Within r2SCAN+SOC, Au2BrClRb4 (P2/m, #10) is found to have a valence spin splitting of 0.00 meV, a valence spin splitting coefficient α of 0.00 eV Å, a conduction spin splitting of 0.00 meV and a conduction spin splitting coefficient α of 0.00 eV Å. C19H17Cl2PPd (P-1, #2) was studied in r2SCAN+SOC, where its valence spin splitting equals 0.00 meV, its valence spin splitting coefficient α equals 0.00 eV Å, its conduction spin splitting equals 0.00 meV and its conduction spin splitting coefficient α equals 0.00 eV Å.